DFT results

Crystal; Symmetry; Theory; Largest lasting moment of a d shell in the paramagnet [μB]; Largest instantaneous moment of a d shell [μB]; Mass enhancement of the quasiparticles
tetragonal HfCo2B2; #139; PBEsol+DMFT; 0.054; 1.423; 1.179